Computed values

With HSE, we obtain for a complex of H at an interstitial site and O replacing N (Hᵢ–O_N) in wurtzite aluminium nitride (lowest-energy configuration for each charge state) (remark: the pair may not be bound; not checked against measurements) a relaxation volume (charge +2, Fermi level at the valence band top) of 5.1 Å³, a relaxation volume (charge +2, Fermi level at the conduction band bottom) of 19.1 Å³, a slope of the formation energy with tensile biaxial strain in the (001) plane (charge +2, Fermi level at the valence band top) of 96 meV/%, a slope of the formation energy with tensile strain under uniaxial stress along [100] (charge +2, Fermi level at the valence band top, minimum over orientations) of 27 meV/% and a slope of the formation energy with tensile strain under uniaxial stress along [100] (charge +2, Fermi level at the valence band top, maximum over orientations) of 37 meV/%.